First-principles data

compound, symmetry, case, theory, remark, heat of formation [eV per atom], measured
Ag2F3, R-3c, -, WC, -, -1.06, -
aluminum vanadium carbide (AlVC2), P3m1, -, DFT-PBEsol, -, 0.15, -
gadolinium tungsten carbide (Gd3WC7), Cmcm, -, PBE+U, -, 0.42, -
LaCo12B6, R-3m, -, DFT-PBE, -, -0.35, -
tin silicide (SnSi5), Amm2, -, DFT-r2SCAN, -, 0.10, -
zinc oxide (ZnO), P4/mmm, -, vdW-DF-C09, doubtful: it relaxed to a cell whose proportions differ from the given one's by over 8%, -1.23, "ZnO (wurtzite, P63mc): formation enthalpy = -350.5 kJ/mol (298.15 K)"
ordered Mo0.5W0.5Se1.25Te0.75, P3m1, -, MACE-MPA-0 (machine-learned potential), doubtful: it includes the strain energy of another functional's geometry, -0.43, -
SbB5N6, R32, -, DFT-PBEsol, doubtful: it includes the strain energy of another functional's geometry, -0.51, -
scandium indium aluminum nitride (Sc2In3AlN6), Fmmm, "Fmmm-ordered, unlike-pair fraction 50%", RPBE, doubtful: it includes the strain energy of another functional's geometry, -0.55, -
niobium vanadium molybdenum carbide (NbV4MoC6), P-6m2, -, PET-OMat-S (machine-learned potential), -, -0.19, -
K3Li3Bi2, P-6m2, -, PET-OMat-S (machine-learned potential), -, -0.27, -
EuRh2Zn10 intermetallic, Cmcm, -, PBE+U, -, -0.27, -
ordered Ta0.25Nb0.75Sb, Pmm2, -, DFT-PBE, doubtful: it includes the strain energy of another functional's geometry, -0.12, -
HfSi4C5, P3m1, -, DFT-PBE, doubtful: it includes the strain energy of another functional's geometry, -0.13, -
ordered Sn0.25Si0.75Se2, Pmmm, -, DFT-PBEsol, -, -0.09, -
FeLa2P2Se, P-6m2, -, DFT-PBEsol, -, -0.69, -